HfZrO4 (space group Pc), C on O's site next to Si on Hf's site, polar orthorhombic phase, Hf and Zr in alternate (001) planes, charge +1, spin 1/2, on the O site with 2 Hf and 1 Zr at a mean 2.11 Å, about C1 symmetry, nucleus: Zr with 7 O at 2.02 to 2.87 Å and 1 C at 2.45 Å, 2.45 Å from the atom with the most spin; PBEsol on HSE06 geometries; Voronoi spin population of the atom: -0.004 electrons
Si₂N₂O (disilicon dinitride oxide) (space group Cmc2₁, no. 36), (P_Si + F_O) complex, lowest-energy configuration for each charge state; HSE (remark: not checked against measurements); lowest eigenvalue of the elastic dipole tensor in charge state -2, with the Fermi level at the VBM (positive for lattice expansion): 12.6 eV; intermediate principal value of the elastic dipole tensor (positive = expansive) for charge state -2, Fermi level at the VBM: 17.0 eV; P_max(q = -2, E_F = E_VBM), largest eigenvalue of the elastic dipole tensor (positive = expansion): 21.2 eV
the reaction AlH(N(CH3)3)* → AlH* + N(CH3)3* on Al-terminated Ni2Al3(10-11); harmonic transition-state theory on rev-vdW-DF2 (remark: this method missed its lab check on barriers); decadic logarithm of the forward rate coefficient in s⁻¹ at 200 °C: 7.0; decadic logarithm of the forward rate coefficient in s⁻¹ at 300 °C: 8.2; decadic logarithm of the forward rate coefficient in s⁻¹ at 400 °C: 9.0; lg(k_rev/s⁻¹) at 300 °C, site-normalised, unit coverages: 6.9
4H-silicon carbide, (Cᵢ + Mg_Si) complex, k configuration on the Si sublattice, M(q = 0) = 0 μ_B, M(q = -1) = 1 μ_B; DD-r2SCAN; mass-weighted displacement ΔQ between charge states 0 and -1: 2.44 amu^½ Å; largest atom displacement on changing charge state, 0/-1: 0.51 Å
H loss from adsorbed SiH₄ to give SiH₃* and H* on the Ni/Si termination of NiSi(111) after preadsorption of 6.9 Cl atoms nm⁻², periodic surface cell of 1.16 square nanometres; r2SCAN+rVV10//rev-vdW-DF2 (remark: not checked against measurements; the layer rearranges into a higher form than its reference, and a lower one may exist); energy of reaction with all species adsorbed separately: -0.32 eV
cubic diamond (carbon), (Mg_C + As_C) complex, charge -1, atom: As with 3 C at 1.82 Å and 1 Mg at 2.16 Å, part of the defect; PBEsol ΔSCF on r2SCAN geometries (remark: such values missed their lab check; one k-point can split like atoms by about 0.3 eV); As 3d core-level binding energy shift relative to substitutional As on the C site in charge state +1: -4.20 eV
gaseous ReCl, name: rhenium monochloride; r2SCAN-D4//ωB97X-D3(BJ) (remark: not checked against measurements; includes a large, rough spin-orbit shift; a ground state's spin is unsure; this method's vertical and adiabatic electronic energies are in an impossible order, so at least one is poor); adiabatic electron affinity (AEA): 1.59 eV
AlN (aluminum nitride), (Zr_Al + Sc_Al) complex, lowest-energy configuration for each charge state; HSE (remark: its two charges lie on unlike sites or axes; not checked against measurements); acceptor ionization energy (-/0): 4.78 eV; pressure coefficient of the (0/-1) transition level relative to the valence band maximum: 1 meV/GPa; pressure coefficient of E_C − ε(0/-1): 42 meV/GPa